Calculated properties

Formula & Space group & Method & Result \\
\hline
BaIrIn2 & Cmcm & DFT (r2SCAN) & average phonon frequency of the Ba atoms 82 1/cm; average phonon frequency of the Ir atoms 87 1/cm; average phonon frequency of the In atoms 110 1/cm \\
Fe2O(PO4) & C2/c & r2SCAN+U & average phonon frequency of the Fe atoms 213 1/cm; average phonon frequency of the P atoms 651 1/cm; average phonon frequency of the O atoms 486 1/cm \\
C6H7NS & Pc & r2SCAN+rVV10 & average phonon frequency of the C atoms 842 1/cm; average phonon frequency of the H atoms 1654 1/cm; average phonon frequency of the N atoms 721 1/cm; average phonon frequency of the S atoms 247 1/cm \\
K3CrO4 & Fmm2 & r2SCAN+U & average phonon frequency of the K atoms 132 1/cm; average phonon frequency of the Cr atoms 381 1/cm; average phonon frequency of the O atoms 384 1/cm \\
sulvanite Cu3NbSe4 & P-43m & DFT (r2SCAN) & average phonon frequency of the Cu atoms 132 1/cm; average phonon frequency of the Nb atoms 231 1/cm; average phonon frequency of the Se atoms 161 1/cm \\
Sc2Ti4O9 & Cc & r2SCAN+U & average phonon frequency of the Sc atoms 285 1/cm; average phonon frequency of the Ti atoms 279 1/cm; average phonon frequency of the O atoms 424 1/cm \\
BaCuInF7 & C2/c & DFT (r2SCAN) & average phonon frequency of the Ba atoms 95 1/cm; average phonon frequency of the Cu atoms 212 1/cm; average phonon frequency of the In atoms 177 1/cm; average phonon frequency of the F atoms 277 1/cm \\
Ba2AgScO4 & P4/mmm & DFT (r2SCAN) & average phonon frequency of the Ag atoms 120 1/cm; average phonon frequency of the Ba atoms 100 1/cm; average phonon frequency of the Sc atoms 291 1/cm; average phonon frequency of the O atoms 347 1/cm \\
VCoAs & Pnma & DFT (r2SCAN) & arithmetic mean of the phonon frequencies 224 1/cm; Debye temperature from the mean phonon frequency 429 K; maximum phonon gap 0 1/cm; phonon zero-point energy E_ZP 41.6 meV per atom; isochoric specific heat capacity (298 K) 0.366 J g⁻¹ K⁻¹ \\
Sr2GaNbO6 & I4/m & DFT (r2SCAN) & average phonon frequency of the Sr atoms 128 1/cm; average phonon frequency of the Ga atoms 236 1/cm; average phonon frequency of the Nb atoms 269 1/cm; average phonon frequency of the O atoms 408 1/cm \\
NiV(PO4)2 & P21/m & r2SCAN+U & average phonon frequency of the Ni atoms 211 1/cm; average phonon frequency of the V atoms 323 1/cm; average phonon frequency of the P atoms 627 1/cm; average phonon frequency of the O atoms 527 1/cm \\
neodymium formate & R3m & DFT (r2SCAN) & average phonon frequency of the Nd atoms 139 1/cm; average phonon frequency of the H atoms 1664 1/cm; average phonon frequency of the C atoms 913 1/cm; average phonon frequency of the O atoms 483 1/cm \\